| compound | symmetry | system | theory | result |
|---|---|---|---|---|
| tetragonal CoNi<sub>2</sub>In<sub>3</sub> | P4/mmm | - | r2SCAN | average nearest-neighbor distance ⟨d<sub>NN</sub>⟩ 2.701 angstrom; unit-cell parameter a 3.150 angstrom; lattice parameter c 9.219 angstrom; average distance from the In site to the atoms in its nearest-neighbour shell 2.789 angstrom |
| PtCo | R-3m | on the lattice of PtRu | r2SCAN | average nearest-neighbor distance ⟨d<sub>NN</sub>⟩ 2.729 angstrom; average of the 12 shortest interatomic distances from the Co site 2.732 angstrom |
| monoclinic CaSnSb<sub>2</sub>O<sub>8</sub> | C2/m | lattice fixed to that of CaSnAs<sub>2</sub>O<sub>8</sub> | r2SCAN | average nearest-neighbor distance ⟨d<sub>NN</sub>⟩ 1.922 angstrom; average of the 4 shortest interatomic distances from the Sb site 1.876 angstrom |
| orthorhombic InGa<sub>3</sub>P<sub>2</sub>Sb<sub>2</sub> | Cmm2 | lattice fixed to that of InAl<sub>3</sub>P<sub>2</sub>Sb<sub>2</sub> | r2SCAN | average nearest-neighbor distance ⟨d<sub>NN</sub>⟩ 2.504 angstrom; average of the 4 shortest interatomic distances from the Ga site 2.536 angstrom |